Computed values

According to v2-sregTM, ThCr2Si2-type GdIr$_{2}$Si$_{2}$(100) (slab thickness = 8.1 Å) (remark: not the ground state) has a D(E) averaged from about 0.2 eV below to about 0.2 eV above E$_{F}$ of 0.606 states/eV per atom, a spin polarisation near the Fermi level of -1.11 % and a max. atomic spin moment m$_{s}$ of 6.822 Bohr magnetons.
At the TASK level, the (100) facet of Y$_{4}$ScS$_{4}$ (yttrium scandium sulfide) in I4/m, no. 87 (slab thickness = 8.4 Å) shows a D(E) averaged from about 0.2 eV below to about 0.2 eV above E$_{F}$ of 0.475 states/eV per atom.
At the DFT (PBEsol) level, a (10$\bar{1}$0)-oriented film of Y$_{3}$PtZn$_{3}$Si$_{2}$ (yttrium platinum zinc silicide) (roughly 12 angstroms thick, using the ordered phase's crystallographic axes, outermost yttrium atoms replaced by lutetium) shows a D(E) averaged from about 0.2 eV below to about 0.2 eV above E$_{F}$ of 0.469 states/eV per atom.
According to hybrid DFT (HSE06), the (10$\bar{1}$0) facet of PdPtGe (palladium platinum germanide) in P6$_{3}$mc, no. 186 (slab thickness = 3.5 Å) has a D(E) averaged from about 0.2 eV below to about 0.2 eV above E$_{F}$ of 0.311 states/eV per atom.
According to DFT (PBEsol), the (001) surface of CaAg3Ga3 in P21/m (8.9 Å film) has a D(E) averaged from about 0.2 eV below to about 0.2 eV above E$_{F}$ of 0.389 states/eV per atom.
According to r²SCAN+SOC, the Co-Pd-Ni compound Co$_{2}$PdNi in P$\bar{6}$m2, no. 187 has a D(E) averaged from about 0.2 eV below to about 0.2 eV above E$_{F}$ of 0.906 states/eV per atom, a max. atomic spin moment m$_{s}$ of 1.981 Bohr magnetons and a maximum absolute local orbital moment of 0.079 Bohr magnetons.
According to r²SCAN+rVV10, the (100) facet of Nb$_{2}$MnSi$_{2}$ (niobium manganese silicide) in P4/mbm, no. 127 (slab thickness = 12.6 Å) (remark: not the ground state) has a D(E) averaged from about 0.2 eV below to about 0.2 eV above E$_{F}$ of 0.536 states/eV per atom, a spin polarisation near the Fermi level of 11.70 % and a max. atomic spin moment m$_{s}$ of 3.874 Bohr magnetons.
According to HISS, the (100) facet of LaScRhSi$_{2}$ (lanthanum scandium rhodium silicide) in I$\bar{4}$m2, no. 119 (slab thickness = 4.2 Å) (remark: doubtful) has a D(E) averaged from about 0.2 eV below to about 0.2 eV above E$_{F}$ of 0.497 states/eV per atom.
According to hybrid DFT (HSE06), the (110) surface of Sc2Ag3 in I4/mmm (9.8 Å film) has a D(E) averaged from about 0.2 eV below to about 0.2 eV above E$_{F}$ of 0.581 states/eV per atom.
According to WC, HfZr2C3 in P-3m1 has a D(E) averaged from about 0.2 eV below to about 0.2 eV above E$_{F}$ of 0.150 states/eV per atom.
At the r²SCAN+rVV10 level, the Mn-Fe compound Mn$_{3}$Fe$_{4}$ in I4/mmm, no. 139 shows a D(E) averaged from about 0.2 eV below to about 0.2 eV above E$_{F}$ of 0.720 states/eV per atom, a spin polarisation near the Fermi level of 37.03 % and a max. atomic spin moment m$_{s}$ of 2.754 Bohr magnetons.
At the r²SCAN+rVV10 level, the (100) facet of Sc$_{2}$Mn$_{2}$Ga$_{2}$C (scandium manganese gallium carbide) in C2/m, no. 12 (slab thickness = 4.3 Å) shows a D(E) averaged from about 0.2 eV below to about 0.2 eV above E$_{F}$ of 0.588 states/eV per atom, a spin polarisation near the Fermi level of 37.15 % and a max. atomic spin moment m$_{s}$ of 3.658 Bohr magnetons.
At the DFT (PBEsol) level, a (100)-oriented film of Ba-In-Bi compound Ba$_{2}$In$_{3}$Bi$_{2}$ (roughly 12 angstroms thick, using the ordered phase's crystallographic axes, outermost bismuth atoms replaced by arsenic) (remark: doubtful) shows a D(E) averaged from about 0.2 eV below to about 0.2 eV above E$_{F}$ of 0.405 states/eV per atom.
According to hybrid DFT (HSE06), Ti4C2SSe in P-6m2 has a D(E) averaged from about 0.2 eV below to about 0.2 eV above E$_{F}$ of 0.219 states/eV per atom.
At the HSEsol level, the (001) surface of La4Ag2O in I4/mmm (15.1 Å film) shows a D(E) averaged from about 0.2 eV below to about 0.2 eV above E$_{F}$ of 0.619 states/eV per atom.
At the DFT (LDA) level, Nb$_{2}$Se (niobium selenide) in P4/nmm, no. 129 shows a D(E) averaged from about 0.2 eV below to about 0.2 eV above E$_{F}$ of 0.649 states/eV per atom.
According to DFT (r2SCAN), the (100) facet of BaAu$_{3}$Ge (barium gold germanide) in I4mm, no. 107 (slab thickness = 11.9 Å) has a D(E) averaged from about 0.2 eV below to about 0.2 eV above E$_{F}$ of 0.385 states/eV per atom.
According to DFT (PBEsol), the Mg-Nb-Pd compound Mg$_{2}$NbPd$_{3}$ in P4/mmm, no. 123 has a D(E) averaged from about 0.2 eV below to about 0.2 eV above E$_{F}$ of 0.417 states/eV per atom.
At the DFT (r2SCAN) level, the Hf-Ag-Cu compound Hf$_{2}$AgCu in P4mm, no. 99 shows a D(E) averaged from about 0.2 eV below to about 0.2 eV above E$_{F}$ of 0.518 states/eV per atom and a mean magnitude of the group velocity on the Fermi surface of 4.681 10⁵ m/s.
At the DFT (r2SCAN) level, the (010) facet of Mg-Au-Zn compound Mg$_{3}$Au$_{2}$Zn$_{4}$ in C2/m, no. 12 (slab thickness = 6.4 Å) shows a D(E) averaged from about 0.2 eV below to about 0.2 eV above E$_{F}$ of 0.390 states/eV per atom.
At the DFT (r2SCAN) level, the (10$\bar{1}$0) facet of Hf$_{6}$Sn$_{2}$Ge (hafnium tin germanide) in P$\bar{6}$2m, no. 189 (slab thickness = 19.6 Å) shows a D(E) averaged from about 0.2 eV below to about 0.2 eV above E$_{F}$ of 0.594 states/eV per atom.
At the vdW-DF-C09 level, the (001) facet of HfCoGe (hafnium cobalt germanide) in Pnma, no. 62 (slab thickness = 3.6 Å) shows a D(E) averaged from about 0.2 eV below to about 0.2 eV above E$_{F}$ of 0.772 states/eV per atom.
At the hybrid DFT (HSE06) level, the (010) facet of Pd-Au-Bi compound PdAuBi$_{4}$ in P2$_{1}$/c, no. 14 (slab thickness = 13.6 Å) shows a D(E) averaged from about 0.2 eV below to about 0.2 eV above E$_{F}$ of 0.355 states/eV per atom.
According to optB86b-vdW, the (100) facet of Ti$_{2}$RhSi$_{2}$ (titanium rhodium silicide) in P4/mbm, no. 127 (slab thickness = 12.2 Å) has a D(E) averaged from about 0.2 eV below to about 0.2 eV above E$_{F}$ of 0.603 states/eV per atom.